First-principles data

Calculations on Pt2Ni2GeSi3 (space group Pm) (-0.75% uniaxial strain along [100]) with DFT (PBE) yield a lattice constant a of 5.411 Å, a lattice constant b of 3.514 Å, a lattice constant c of 5.952 Å, a density of 9.749 g/cm³, a mean distance to the nearest neighbour of 2.350 Å and a shortest distance from Ni to its first shell of neighbours of 2.323 Å.